First-principles data

When the (100) facet of tetragonal MgS$_{3}$Zn$_{2}$ (I$\bar{4}$m2) (film thickness 3.8 Å) is calculated with HSE06@PBE, the calculated band gap is 4.11 eV.